Simulation summary

Na₃Eu₃Bi₂Sb (#189); r²SCAN+rVV10; minimum Na–Sb interatomic distance 3.11 Å; minimum Na–Bi interatomic distance 3.18 Å; minimum Eu–Sb interatomic distance 3.38 Å
BaPtGeSi2 (I4mm); r²SCAN; minimum Pt–Si interatomic distance 2.45 Å; minimum Ge–Si interatomic distance 2.66 Å; minimum Ba–Ge interatomic distance 3.33 Å